DFT results

[r²SCAN + SOC] Cu2MgSnTe4 [I-42m, #121] (remark: The undoped crystal's own electrons and holes change the coefficient by 10 μV/K or more up to 10¹⁹ per cm³ at 600 K and up to 10²⁰ at 900 K, and the second set's often at heavier doping and lower temperature too. Those values, of which some even have their sign reversed, hang on the gap, and on giving electrons and holes the same relaxation time. r2SCAN usually makes a gap too narrow. HSE06 gives these bands a gap of 0.75 eV): undoped Seebeck coefficient α at 300 K (scattering rate ∝ DOS) = -344 μV/K, undoped Seebeck coefficient α at 600 K (scattering rate ∝ DOS) = -150 μV/K, undoped Seebeck coefficient α at 900 K (scattering rate ∝ DOS) = -77 μV/K
[r²SCAN + SOC] CdZnGe2P4 [I-4]: undoped Seebeck coefficient α at 900 K (scattering rate ∝ DOS) = -553 μV/K